cyclo[C(O)CCHCH2CHCCH2CH2](ads) → CCHCH2CHCCH2CH2CO(ads) on Pt(111) / rev-vdW-DF2 / length of the breaking C-C bond at the TS: 1.95 Å / abs(ν_imag) at the TS, rigid slab: 499 1/cm / Q_ads^TS (Bader, net): -0.29 e / zero-point vibrational energy correction to the forward reaction barrier: -0.06 eV